First-principles data

Compound; Space group; Case; Functional; Remark; Result
amorphous InGaZnO4 with 6.9 OH per nm²; -; "Sn atom (in C4H13N2OSn; bonded to O and 2 N, and to 3 O of the surface) of the adsorbed product of the step O-Sn(NMe2)3* + H2O → O-Sn(NMe2)2(OH)* + HNMe2 (earlier: Sn(NMe2)4 binds at O-H and loses NMe2 as HNMe2), coverage 0.86 per nm²"; r²SCAN on r²SCAN+rVV10 geometries; "one small patch, and a learned potential made the glass; the surface is metastable, as it has a lower form; the product may have lower forms"; "Sn Bader charge (ground state) 2.37 e; atoms-in-molecules (AIM) charge on Sn with the core vacancy present and its charge counted 2.61 e; extra electrons in the adsorbate's Bader volumes with the core hole relative to the ground state (overestimate of charge transfer) 0.33"
NbN; P-6m2; single additional Sn atom, in a N site, the original N pushed off it; DFT (r2SCAN); -; "QTAIM atomic charge q(Sn) -0.10 e; atomic magnetic moment of tin 0 Bohr magnetons; relaxation volume 30.2 Å3; shortest Sn-N interatomic distance 2.01 Å; shortest Sn-Nb interatomic distance 2.47 Å"
an extra Sn atom in phosphosilicate glass with one P to eight Si; -; charge +3, mean over cells' lowest sites; DFT (r2SCAN); "the glass is a bond-switching model; charge or spin leaves the guest in some cells"; "Bader effective charge of Sn, positive for electron loss 1.89 e; total spin moment of the cell 1 Bohr magnetons"
OsAl; Pm-3m; osmium-site tin; DFT (r2SCAN); -; "QTAIM atomic charge q(Sn) -0.35 e; atomic magnetic moment of tin 0 Bohr magnetons; relaxation volume 8.2 Å3; shortest Sn-Al interatomic distance 2.77 Å; shortest Sn-Os interatomic distance 2.95 Å"
alpha-SnO; P4/nmm; F on O's site next to N on O's site, charge 0; DFT (r2SCAN); -; "avg. Bader charge (2 Sn sites, 1.9 Å from defect center) 1.25 e; avg. Bader charge (2 O sites, 2.9 Å from defect center) -1.31 e; avg. Bader charge (2 O sites, 3.1 Å from defect center) -1.32 e; avg. Bader charge (2 Sn sites, 3.2 Å from defect center) 1.25 e; avg. Bader charge (2 Sn sites, 3.3 Å from defect center) 1.33 e; Bader charge of one O atom 4.0 Å from the defect center -1.31 e"